a film of cubic BaSnO₃(100) on tetragonal InGaAs₂(001) [zincblende (100)] was studied in r2SCAN+rVV10 with HSE06 band edges, where its valence offset (film less substrate) equals -1.85 eV and its conduction offset (film less substrate) equals 0.178 eV.